O/Au(111) with 3.4 O atoms nm⁻² adsorbed on the originally clean surface, reaction O(g) → O(surface), surface area of 0.87 nm² per cell by rev-vdW-DF2//r2SCAN+rVV10 (remark: r2SCAN+rVV10 missed its lab check; a rebuilt layer, which a real surface needn't reach) => avg. reaction energy, zero to current coverage -3.19 eV
clean MgO(100) surface, ordered monolayer of the alcohol C4H10O (R-OH → RO* + H*, R = butyl, H* on a surface anion), coverage 4.55 molecules nm⁻², 2 per surface cell by optB88-vdW on rev-vdW-DF2 geometries (remark: this kind of calculation missed its lab check; such changes were mostly too negative; protons moved, so the layer isn't quite the equation's product) => coating-induced work function change Δφ from the vacuum level shift under flat-band conditions 0.04 eV
the transition state of the gas-phase protolysis NbF5 + CH3C(O)OH → Nb(CH3C(O)O)F4 + HF, singlet path by ωB97X-D3(BJ) => breaking Nb–F bond length 2.32 Å, Nb-F Mayer bond order (breaking bond) 0.30, breaking H–O bond length 1.53 Å, H-O Mayer bond order (breaking bond) 0.11, r_Nb–O (forming bond) 2.11 Å, Mayer bond order of the developing niobium–oxygen bond 0.87
TiSi in Pnma, In migration by the vacancy mechanism, on Si's site, paired with a vacancy of Si, axes b < c < a by DFT-r2SCAN => Q_Bader(In), lowest-energy state -0.96 e, In magnetic moment in the lowest-energy configuration 0.02 μB, defect-induced volume change upon relaxation, lowest-energy state 6.3 Å^3, minimum In-Si distance in the ground state 2.54 Å, minimum In-Ti distance in the ground state 2.63 Å
molybdenite (MoS₂) in P6₃/mmc, No. 194, N_S–Re_Mo pair, 2H polytype, at the measured lattice, charge 0, Cs symmetry, local vibrational mode: the 3rd highest of 4 by DFT-HSE06 => harmonic vibrational frequency 550 cm-1
amorphous In-Zn oxide (In:Zn = 1:1), O atom (bonded to 2 In and 2 Zn; 3.12 Å from the defect) at interstitial H (charge -1; as a hydroxyl; nearest metals In at 2.2 Å, Zn at 2.3 Å, Zn at 2.3 Å, Zn at 2.5 Å and Zn at 2.8 Å) by HSE06 on r2SCAN geometries (remark: such values missed their lab check; a learned potential made the glass; it may ionize in a larger cell; metals trap two of the electrons, and in HSE06 such forms are almost never as stable as charge +1) => ¹⁷O quadrupole coupling constant (C_Q) 3.89 MHz
amorphous multicomponent oxide with In, Ga and Zn cations in a mole ratio of 4:2:3, O atom (bonded to 3 In and 1 Zn; 2.51 Å from the defect) at an O vacancy holding two H (charge 0; as two H on metals; the missing O was bonded to 1 In, 1 Ga and 2 Zn; nearest metals Ga at 1.6 Å, Zn at 1.9 Å, In at 2.5 Å, Zn at 2.7 Å and Zn at 3.4 Å) by HSE06 on r2SCAN geometries (remark: such values missed their lab check; a learned potential made the glass) => ¹⁷O quadrupole coupling constant (C_Q) 4.03 MHz
m-ZrO₂, vanadium substitutional on Zr, charge -2, spin 3/2, about C1 symmetry, nucleus: O with 3 Zr at 2.10 to 2.23 Å and 1 V at 2.26 Å, 2.26 Å from the atom with the most spin by r2SCAN on HSE06 geometries => ¹⁷O quadrupole coupling constant 0.43 MHz, site spin magnetisation (Voronoi-cell integration) 0.033 electrons
hydroxylated (101) face of α-cristobalite SiO₂ with 4.9 OH nm⁻² present as single silanols, band of the symmetric C-H stretch of CH3 bonded to Hf (one mode per cell) at the reacting site after the step O-H* + Hf(MeCp)2Me(OMe) → O-Hf(MeCp)2Me* + MeOH, in-plane cell area of 1.6 nm² by rev-vdW-DF2 (remark: such values missed their lab check in r2SCAN+rVV10; the product may have lower forms) => harmonic frequency 2897 cm-1
MgZn7Se8 in F-43m, Al on Mg's site, an ordered alloy, with the pure elements as reservoirs by rev-vdW-DF2 with HSE06 band edges (remark: not checked against measurements) => defect formation energy with EF halfway between the VBM and CBM 0.48 eV, thermodynamically stable charge state at EF = E_VBM + Eg/2 1 e
bcc Nb, He hopping between interstitial positions, path: the lowest for long-range travel by DFT-r2SCAN (remark: an unconfirmed saddle) => migration energy ΔEm 0.09 eV
BP (F-43m) with Sn on 1.56% of the B sites (6.7×10²⁰ cm⁻³), periodic array of neutral dopants, at the undoped r2SCAN lattice, no spin-orbit coupling by TASK on r2SCAN geometries (remark: not checked against measurements) => free-electron-to-donor ratio n/ND 1
Ti/Cu(110) (single adatom, 3% biaxial compression) by r2SCAN+rVV10 (remark: this method missed its lab check on metal adatoms; one such structure, met by chance) => adsorption energy from the free atom, once it has entered or rearranged the surface -4.072 eV
a-In-Zn-O (cation ratio In:Zn = 2:1), Zn atom (bonded to 4 O; 3.00 Å from the defect) at interstitial H (charge -1; as a hydroxyl; nearest metals In at 2.4 Å, In at 2.5 Å, Zn at 2.6 Å, In at 2.7 Å and In at 2.8 Å) by DFT-r2SCAN (remark: such values missed their lab check; a learned potential made the glass; it may ionize in a larger cell; metals trap two of the electrons, and in HSE06 such forms are almost never as stable as charge +1; includes a lasting rearrangement of the glass; the sign means little, as η is near 1) => ⁶⁷Zn NMR quadrupolar coupling parameter C_Q 21.2 MHz, ηQ 0.91
TiN(100) with one Ti at 4.2 Å depth replaced by P by RPBE on rescaled rev-vdW-DF2 geometries (remark: the same calculation in rev-vdW-DF2 missed its lab check on pure metals) => substitution energy of P for Ti (P referenced to gas-phase PH₃ minus 3/2 H₂, Ti to solid Ti) 5.84 eV
β-Si₃N₄(0001) surface with 6.0 OH groups and 6.0 NH groups per nm², etch step (*N)2(*NH)Si(OH) + HF(g) + H2O(g) → (*N)(*NH)SiF(OH) + *NH + H2O(g) (HF breaking the Si-N back bond (to *N), with H2O as the proton's relay), simulation cell of 1.50 nm² by HSE06-D3(BJ)//r2SCAN+rVV10 (remark: r2SCAN+rVV10 missed its lab check on barriers; a higher saddle may lie on the way; the saddle covers only a later part of the step; the surface is metastable, as it has a lower form) => ΔE‡ relative to the adsorbed reactants 1.42 eV, relative TS energy (separated reactants = 0) 0.25 eV, overall energy barrier (largest increase from any state to a subsequent one, including desorption) 1.42 eV
gas-phase oxidative addition Rh(EtCp) + CH3OH → RhH(CH3O)(EtCp) by ωB97M-V//ωB97X-D3(BJ) (remark: this method missed its lab check on activation energies) => ΔH‡(298 K) relative to separated reactants on the triplet surface 46.3 kJ/mol
gas-phase formation of WH(CH₃)₅ and GeH₃CH₃ from W(CH₃)₆ and GeH₄ via ligand exchange by r2SCAN-D4//ωB97X-D3(BJ) (remark: not checked against measurements) => Δ‡H at 298 K (singlet PES, referenced to separated reactants) 84.5 kJ/mol
gas-phase formation of WH₄(O) and SiH₃F from WH₃(O)F and SiH₄ via ligand exchange by transition-state theory with Eckart tunneling on PW6B95-D3(BJ)//ωB97X-D3(BJ) (ωB97X-V for some structures) (remark: not checked against measurements) => log10(k∞/cm³ molecule⁻¹ s⁻¹) at 100 °C -20.7, log10(k∞/cm³ molecule⁻¹ s⁻¹) at 200 °C -19.1, log10(k∞/cm³ molecule⁻¹ s⁻¹) at 300 °C -18.1, log10(k∞/cm³ molecule⁻¹ s⁻¹) at 400 °C -17.3
wz-Zn₀.₆₇Mg₀.₃₃O with In and compensating vacancies on 4.17% and 2.08% of the cation lattice sites, respectively, stress-free, single Zn₂₉Mg₁₆In₂O₄₈ special quasirandom structure, collective polarization reversal through the hexagonal-BN-like intermediate by r2SCAN+rVV10 => transition-state cell volume normalised by the number of cation sites 22.84 Å^3, c/a ratio at the saddle point 1.343, calculated bandgap energy (at the transition state) 1.91 eV
LaCl3(10-10), reaction La* + 3 Cl* + 2 SMe2(g) → La vacancy + LaCl3(SMe2)2(g) at a top La atom (originally bonded to 8 Cl), 1.96 nm² cell by rev-vdW-DF2//r2SCAN+rVV10 (remark: not checked against measurements) => overall reaction energy per atom removed 2.62 eV
GaN(10-10), with one OH on each top Ga and one H on each top N, after adsorbing 1.0 HCl per nm², 0.99 nm² cell by r2SCAN+rVV10 (remark: a rebuilt layer, which a real surface needn't reach; from a provisional projection) => mean ICOHP in the starting surface of the gallium–nitrogen back bonds that remain intact, surface Ga subsequently bonded to 1 added Cl -5.53 eV, final-state average ICOHP of the unbroken back bonds to N of surface Ga atoms having 1 added Cl neighbors -5.82 eV
CH₃CH₂I(ads) → CH₃CHI(ads) + H(ads) on Ru(0001) at a CO precoverage of 9.8 nm⁻², in-plane cell area 1.02 nm² by harmonic transition-state theory on optB88-vdW//rev-vdW-DF2 (remark: the same calculation in rev-vdW-DF2 missed its lab check on clean surfaces' barriers; further bonds break past the saddle) => log10(kf/s⁻¹) at 200 °C -0.6, log10(kf/s⁻¹) at 300 °C 1.6, log10(kf/s⁻¹) at 400 °C 3.1
amorphous multicomponent oxide with In, Ga and Zn cations in a mole ratio of 2:3:1, O atom (neighbours Ga at 1.89 Å (which has 5 O), In at 2.12 Å (5 O), In at 2.34 Å (6 O), In at 2.42 Å (4 O); 2.52 Å from the defect) at an O vacancy (charge 0; the missing O was bonded to 2 In, 1 Ga and 1 Zn; nearest metals In at 1.9 Å, Ga at 2.2 Å, Zn at 2.4 Å, In at 2.8 Å and Ga at 3.5 Å) by HSE06 on r2SCAN geometries (remark: such values missed their lab check; a learned potential made the glass; the sign means little, as η is near 1) => ¹⁷O quadrupole coupling constant (C_Q) -2.88 MHz, ηQ 1
aqueous equilibrium [Sc(H₂O)₇]³⁺ + C₆H₅O₇³⁻ ⇌ [Sc(C₆H₅O₇)(H₂O)₄] + 3 H₂O, ligand, in any protonation state: citrate by ωB97M-V/SMD//B3LYP-D4 with no outer waters (remark: this method missed its lab check; the method's mean absolute error on like measurements is 9.3 log units) => log10 K_assoc at T = 25 °C 31.5, standard Gibbs free energy change for the reaction at 25 °C -179.8 kJ/mol
substitutional Cl_Co at the coincidence boundary between B20 CoSi (001) and Ru (0001), solute coverage 1 atom per 0.96 nm², 5:15 coincidence cell, 11.6° rotation, Ru strained 2.5% and -1.4% by DFT-r2SCAN (remark: not checked against measurements; an idealized interface, with no sites tried inside the Ru; r2SCAN probably overstates its magnetism; may not be fully relaxed; the host has moments that may be an artifact; the interface was relaxed in a higher electronic state; the conductor would break within itself first) => energy to move a solute from a substitutional site in bulk CoSi to the CoSi fracture surface (negative if bound) -7.79 eV
3C-SiC crystal (F-43m) with 1.5×10²¹ beryllium atoms per cubic centimeter incorporated on 3.12% of its silicon sites, ordered doping, neutral 3m-symmetry centers, lattice parameters constrained to undoped r2SCAN values, excluding spin-orbit coupling by HSE06 on r2SCAN geometries (remark: not checked against measurements; another form is close in energy, and other methods may prefer it; its carriers are neither clearly free nor bound) => v/v0 of the valence band, unfolded, at the energy one hole per dopant would reach 0.98, Bloch spectral weight retained by the unfolded valence band at the level corresponding to one hole per dopant 81 %, Be-projected weight of the valence band at the energy reached by one hole per dopant 4.4 %, percentage of valence-band character on the replaced atom in the pristine host at the Fermi energy set by one hole per dopant 0.9 %
gaseous Fe(chd)(CO)2, name: dicarbonyl(1,3-cyclohexadiene)iron by binary-encounter-Bethe (BEB) theory on G0W0 levels//ωB97X-D3(BJ) (remark: not checked against measurements; a ground state's spin is unsure) => total cross section for ionization by electron impact at 50 eV 23.5 Å², total cross section for ionization by electron impact at 70 eV 25.5 Å², total cross section for ionization by electron impact at 100 eV 25.5 Å², total cross section for ionization by electron impact at 200 eV 21.3 Å², total cross section for ionization by electron impact at 500 eV 13.1 Å², total cross section for ionization by electron impact at 1000 eV 8.10 Å²
interstitial Co in amorphous La₂O₃, net charge +1, mean of the cells by DFT-r2SCAN (remark: not checked against measurements; a learned potential made the glass; the glass settles at the lowest site, which raises the barrier; a lower path may be missing) => overall barrier to travel 10 Å from the most stable position 2.80 eV
TiB₂ in P6/mmm, No. 191, Zn hopping between interstitial positions by optB86b-vdW on r2SCAN geometries (remark: not checked against measurements) => barrier to migration parallel to the (001) plane 1.79 eV, migration energy for three-dimensional diffusion 2.27 eV, ΔE (true interstitial − most stable form, on a host atom's site) 1.58 eV, interstitial migration energy Em along a path that never takes a substitutional site 0.21 eV
amorphous Ga-Zn oxide (Ga:Zn = 5:1), O atom (neighbours Ga at 1.80 Å (which has 4 O), Ga at 1.86 Å (6 O), Ga at 2.33 Å (5 O); 3.69 Å from the defect) at an O vacancy (charge 0; the missing O was bonded to 3 Ga; nearest metals Ga at 1.3 Å, Ga at 1.4 Å, Ga at 3.0 Å, Ga at 3.2 Å and Ga at 3.5 Å) by LAK on r2SCAN geometries (remark: such values missed their lab check; a learned potential made the glass; includes a lasting rearrangement of the glass) => ¹⁷O quadrupole coupling constant (C_Q) 3.89 MHz, ηQ 0.76
amorphous In-Ga-Zn oxide (In:Ga:Zn = 3:1:2), O atom (bonded to 3 In and 1 Ga; 3.86 Å from the defect) at an O vacancy (charge 0; the missing O was bonded to 1 In and 2 Zn; nearest metals Zn at 1.7 Å, Zn at 1.8 Å, In at 1.8 Å, In at 3.2 Å and Ga at 3.5 Å) by LAK on r2SCAN geometries (remark: such values missed their lab check; a learned potential made the glass) => ¹⁷O quadrupole coupling constant (C_Q) -2.33 MHz